Q: What does MACE-MPA-0 (machine-learned potential) give for MgCd2ZnS2O2 in Pm, no. 6?
A: The isotropic shear modulus μ (Hill approximation) is 22.42 GPa, the Young's modulus (Voigt–Reuss–Hill average) is 61.36 GPa, the max. Γ phonon freq. (computed cell) is 514.8 cm-1, the energy relative to the composition-weighted average of MgCd2ZnO4 and MgCd2ZnS4 in their Pm forms is -7.501 meV/atom, the ν_H is 0.368 and the longitudinal wave velocity of the polycrystalline aggregate is 4.856 km s⁻¹.

Task: estimate the PET-MAD-S 1.6 (machine-learned potential) result for KRb3Tl2I6 in C2, no. 5.
Answer: isotropic shear modulus μ (Hill approximation) 5.94 GPa, Young's modulus (Voigt–Reuss–Hill average) 15.24 GPa, max. Γ phonon freq. (computed cell) 103.9 cm-1, energy relative to the composition-weighted average of K2TlI3 and Rb2TlI3 in their Immm forms 1.214 meV/atom, ν_H 0.283 and longitudinal wave velocity of the polycrystalline aggregate 2.137 km s⁻¹

Task: estimate the PET-MAD-S 1.6 (machine-learned potential) result for LiZnSH in R-3m.
Answer: isotropic shear modulus μ (Hill approximation) 23.89 GPa, Young's modulus (Voigt–Reuss–Hill average) 60.34 GPa, second-order elastic constant C11 93.40 GPa, second-order elastic constant C12 36.75 GPa, second-order elastic constant C13 25.59 GPa and second-order elastic constant C33 46.76 GPa

Task: estimate the PET-MAD-S 1.6 (machine-learned potential) result for Sc2TiN2 in R-3m.
Answer: isotropic shear modulus μ (Hill approximation) 67.85 GPa, Young's modulus (Voigt–Reuss–Hill average) 173.3 GPa, second-order elastic constant C11 296.4 GPa, second-order elastic constant C12 67.20 GPa, second-order elastic constant C13 46.88 GPa and second-order elastic constant C33 256.1 GPa

Task: estimate the SevenNet-0 (machine-learned potential) result for Mg2Hg2Te3Se in Cm, no. 8.
Answer: isotropic shear modulus μ (Hill approximation) 11.39 GPa, Young's modulus (Voigt–Reuss–Hill average) 30.94 GPa, max. Γ phonon freq. (computed cell) 261.5 cm-1, energy relative to the composition-weighted average of MgHgSe2 and MgHgTe2 in their Cm forms -8.316 meV/atom, ν_H 0.358 and longitudinal wave velocity of the polycrystalline aggregate 3.026 km s⁻¹

Q: What does MACE-MPA-0 (machine-learned potential) give for Cr3Co4Zn in R-3m?
A: The isotropic shear modulus μ (Hill approximation) is 45.24 GPa, the Young's modulus (Voigt–Reuss–Hill average) is 124.3 GPa, the second-order elastic constant C11 is 291.8 GPa, the second-order elastic constant C12 is 117.9 GPa, the second-order elastic constant C13 is 85.27 GPa and the second-order elastic constant C33 is 324.1 GPa.

Task: estimate the MACE-MPA-0 (machine-learned potential) result for Mg3Co4Si4 in I-43m, no. 217.
Answer: isotropic shear modulus μ (Hill approximation) 35.23 GPa, Young's modulus (Voigt–Reuss–Hill average) 96.44 GPa, second-order elastic constant C11 171.6 GPa, second-order elastic constant C12 97.81 GPa, second-order elastic constant C44 34.16 GPa and ν_H 0.369

Q: What does PBEsol give for Y4Sb3As in Pm-3m?
A: The isotropic shear modulus μ (Hill approximation) is 41.82 GPa, the Young's modulus (Voigt–Reuss–Hill average) is 104.4 GPa, the max. Γ phonon freq. (computed cell) is 190.6 cm-1, the energy relative to the composition-weighted average of YSb and YAs in their Fm-3m forms is 39.42 meV/atom, the ν_H is 0.248 and the longitudinal wave velocity of the polycrystalline aggregate is 4.555 km s⁻¹.

Task: estimate the MACE-MPA-0 (machine-learned potential) result for Ta4As5P3 in P1, no. 1.
Answer: isotropic shear modulus μ (Hill approximation) 80.50 GPa, Young's modulus (Voigt–Reuss–Hill average) 205.1 GPa, max. Γ phonon freq. (computed cell) 328.2 cm-1, energy relative to the composition-weighted average of TaP2 and TaAs2 in their C2/m forms 9.417 meV/atom, ν_H 0.274 and longitudinal wave velocity of the polycrystalline aggregate 5.208 km s⁻¹

Task: estimate the PET-MAD-S 1.6 (machine-learned potential) result for CdPbSnSe3 in P3m1, no. 156.
Answer: isotropic shear modulus μ (Hill approximation) 20.95 GPa, Young's modulus (Voigt–Reuss–Hill average) 55.66 GPa, second-order elastic constant C11 78.33 GPa, second-order elastic constant C12 42.37 GPa, second-order elastic constant C13 41.66 GPa and second-order elastic constant C33 79.54 GPa

Q: What does SevenNet-l3i5 (machine-learned potential) give for La3PS2 in Immm?
A: The isotropic shear modulus μ (Hill approximation) is 34.60 GPa, the Young's modulus (Voigt–Reuss–Hill average) is 89.55 GPa, the ν_H is 0.294, the longitudinal wave velocity of the polycrystalline aggregate is 4.685 km s⁻¹, the transverse wave speed c_T in a polycrystalline solid is 2.531 km s⁻¹ and the θ_D from the mean sound velocity is 283.1 K.

Task: estimate the PET-MAD-S 1.6 (machine-learned potential) result for Ta6CN5 in Amm2, no. 38.
Answer: isotropic shear modulus μ (Hill approximation) 165.5 GPa, Young's modulus (Voigt–Reuss–Hill average) 412.6 GPa, ν_H 0.247, longitudinal wave velocity of the polycrystalline aggregate 5.935 km s⁻¹, transverse wave speed c_T in a polycrystalline solid 3.441 km s⁻¹ and θ_D from the mean sound velocity 502.8 K